Computed values

- AlGaS2Se (Cm): PBEsol bulk modulus K 33 GPa
- AgAsCaO4 (I-4): PBEsol hole effective mass (harmonic mean over directions) 4.624 m_0, GH 6.10 GPa, isotropic Young's modulus in the Voigt–Reuss–Hill (VRH) scheme 17.59 GPa, elastic stiffness coefficient c11 73.94 GPa, elastic stiffness coefficient c12 54.08 GPa
- MoNbAl6 (C2/m): r2SCAN net spin moment 0.1 Bohr magnetons per atom
- B2CaIr2 (Fddd): PBEsol λep 0.193, electron mean free path λ (300 K) 12.14 nm